1. Ni_3 adsorbed on NH-for-N substituted TiN(111) (the next N layer fully replaced by NH), most stable configuration found, no reaction with the surface: RPBE (remark: the same calculation in r2SCAN+rVV10 missed its lab check; rests on an intact structure that is metastable against reacting with the surface; a cluster reacted with the surface in this method; an idealized termination) binding energy of one atom to the rest of the adsorbed cluster, relative to an isolated adatom (positive if bound) 1.95 eV
2. a 6-atom Cu cluster on bare Si(100), with buckled dimers (p(2×2)), lowest form found, unreacted with the surface: DFT (PBEsol) (remark: the same calculation in r2SCAN+rVV10 missed its lab check; an atom lies within the surface; rests on an intact structure that is metastable against reacting with the surface; a cluster fell apart in this method) binding energy of one atom to the rest of the adsorbed cluster, relative to an isolated adatom (positive if bound) 1.01 eV